Calculations on Be3CS (P3m1) with PBE+D3(BJ) yield a bulk modulus of 64 GPa.